{"compound": "tetragonal SrRu₂P₂", "space_group": "I4/mmm", "system": "Cu_Ru, substitution level 1/10", "method": "r2SCAN+rVV10", "substitution energy [eV]": 1.5}
{"compound": "trigonal Cs₂IrPdO₆", "space_group": "P3̄m1", "system": "neutral V_O, 30-atom supercell, elemental reference states", "method": "SevenNet-l3i5 (machine-learned potential)", "remark": "not the ground state", "formation energy [eV]": 0.9}
{"compound": "MgZr6Al", "space_group": "P4/mmm", "method": "OFR2", "density of states within about 0.4 eV of the Fermi level [states/eV per atom]": 0.957}
{"compound": "rhombohedral SrPbSe₂", "space_group": "R3̄m", "method": "r2SCAN", "lattice constant a [Å]": 4.410, "lattice constant c [Å]": 21.66}
{"compound": "orthorhombic NaCa₃Bi₂H", "space_group": "Immm", "method": "HSE06", "theoretical band gap [eV]": 1.5}
{"compound": "tetragonal YSc₄Ir₅", "space_group": "P4/mmm", "system": "(101) facet, 9.5 Å thick layer", "method": "HSE06", "theoretical band gap [eV]": 0.0}
{"compound": "YAgS2", "space_group": "P2/m", "system": "(100) surface, 19.4 Å film", "method": "HSE06", "theoretical smallest direct gap [eV]": 3.008}
{"compound": "trigonal Pt₂SbSe₃", "space_group": "P3̄", "method": "SG4", "density of states within about 0.4 eV of the Fermi level [states/eV per atom]": 0.379}
{"compound": "rhombohedral Zr₃Ag₃S₈", "space_group": "R3̄m", "system": "Li_Ag (6-fold site), substitution level 1/6", "method": "r2SCAN", "density of states within about 0.4 eV of the Fermi level [states/eV per atom]": 0.210}
{"compound": "Nb3Au2", "space_group": "I4/mmm", "system": "Y substituting for Au, 1 in 10", "method": "HSE06", "density of states within about 0.4 eV of the Fermi level [states/eV per atom]": 0.513}
{"compound": "monoclinic Rb₂Ag₄S₃", "space_group": "C2/m", "system": "Sb_S (site 3 of 3), substitution level 1/12", "method": "HSE06", "theoretical widest gap near the Fermi level [eV]": 0.681, "theoretical gap between filled and empty levels [eV]": 0.000}
{"compound": "cubic HfIrCu₄", "space_group": "F4̄3m", "system": "Nb_Hf, substitution level 1/4", "method": "r2SCAN", "lattice constant a [Å]": 6.773, "mean distance from the doped site to its 16 nearest neighbours [Å]": 2.821, "change in volume per atom [%]": -0.851}